First-principles data

- Ba2Ti3O8 (C2/m, #12), (100) surface, top layer Ba, then O: DFT (r2SCAN) vertical relaxation of surface barium (negative towards the centre of the slab) -0.26 Å
- wolframite-type NiMoO4, (111) surface, top layer O, then O and O: r2SCAN+U vertical relaxation of surface oxygen (negative towards the centre of the slab) -0.08 Å
- YbCuGa3 (C2/m, #12), (10-2) surface, top layer YbCuGa3, then YbCuGa3: DFT (r2SCAN) vertical relaxation of surface copper (negative towards the centre of the slab) -0.02 Å, vertical relaxation of surface ytterbium (negative towards the centre of the slab) -0.12 Å
- YMnSi (P4/nmm, #129), (102) surface, top layer Si, then Y and Mn: DFT (r2SCAN) vertical relaxation of surface silicon (negative towards the centre of the slab) -0.19 Å
- BaSn(AsO4)2 (C2/m, #12), (100) surface, top layer O, then O: DFT (r2SCAN) vertical relaxation of surface oxygen (negative towards the centre of the slab) 0.27 Å
- Al2BiAs (I-42d, #122), (101) surface, top layer a half layer of Al, then Bi: r2SCAN+rVV10 vertical relaxation of surface aluminum (negative towards the centre of the slab) -1.94 Å
- Cu3Au-type Ni3Sn, (110) surface, top layer a half layer of Ni, then NiSn: DFT (r2SCAN) vertical relaxation of surface nickel (negative towards the centre of the slab) -0.31 Å
- Ti2CrRh (P4/mmm, #123), (110) surface, top layer Ti2CrRh, then Ti2CrRh: DFT (r2SCAN) vertical relaxation of surface titanium (negative towards the centre of the slab) 0.04 Å, vertical relaxation of surface chromium (negative towards the centre of the slab) -0.04 Å, vertical relaxation of surface rhodium (negative towards the centre of the slab) -0.15 Å
- MgMo2Si2 (P4/mbm, #127), (110) surface, top layer a half layer of Mg, then Mo: DFT (r2SCAN) vertical relaxation of surface magnesium (negative towards the centre of the slab) 0.09 Å
- Eu2GeB2O8 (Pbcn, #60), (001) surface, top layer B, then a half layer of Ge, 2 O and O: DFT (r2SCAN) vertical relaxation of surface boron (negative towards the centre of the slab) 0.22 Å
- Ca2AuSi2 (C2/m), (010) surface, ending in Ca2AuSi2 over Ca2AuSi2: DFT (r2SCAN) vertical relaxation of surface gold (negative towards the centre of the slab) -0.25 Å, vertical relaxation of surface silicon (negative towards the centre of the slab) 0.01 Å
- Tm6ReO12 (R-3, #148), (21-34) surface, top layer Tm6ReO12, then Tm6ReO12: DFT (r2SCAN) vertical relaxation of surface rhenium (negative towards the centre of the slab) -0.17 Å
- La3Pd4 (R-3), (11-20) surface, ending in half a plane of Pd over La, Pd, La, Pd, La, 2 Pd, La and Pd: DFT (r2SCAN) vertical relaxation of surface palladium (negative towards the centre of the slab) -0.75 Å
- EuMo6S8 (P-1, #2), (001) surface, top layer a half layer of Eu, then S: DFT (r2SCAN) vertical relaxation of surface europium (negative towards the centre of the slab) -1.25 Å
- Sc4PdPt2 (R-3m, #166), (0001) surface, top layer Sc, then Pt: DFT (r2SCAN) vertical relaxation of surface scandium (negative towards the centre of the slab) -0.07 Å
- Ba2FeNi2N2 (Cmce, #64), (010) surface, top layer Ba, then NiN: DFT (r2SCAN) vertical relaxation of surface barium (negative towards the centre of the slab) -0.22 Å